Calculated properties

r2SCAN+rVV10 gives the band of the C-O stretch of O bonded to C and Hf (mixed with the Si-O stretch of O bonded to Hf and Si; the lower in wavenumber of 2 such; one mode per cell) at the reacting site after the step O-HfCl3* + iPrOH → O-HfCl2(OiPr)* + HCl (earlier: HfCl4 binds at O-H and loses Cl as HCl) on α-cristobalite SiO2(101) with 4.9 single silanols per nm² (1.6 nm² cell) (remark: not checked against measurements; the product may have lower forms) an infrared intensity I$_⊥$ (per cell, field perpendicular to the surface plane) of 250 km/mol.

r2SCAN+rVV10 gives the band of the C-C stretch of CH3 bonded to C (mixed with the N-C stretch of CH2 bonded to C and N; the lower in wavenumber of 2 such; 2 modes per cell) at the reacting site after the step N-H* + Hf(NEtMe)4 → N-Hf(NEtMe)3* + HNEtMe on silicon (100)-(2×1) surface with one NH$_2$ group and one hydrogen atom per dimer and the groups lined up on one side of the row (computational cell 1.2 nm² in area) (remark: not checked against measurements; the product may have lower forms) an infrared intensity I$_⊥$ (per cell, field perpendicular to the surface plane) of 28 km/mol.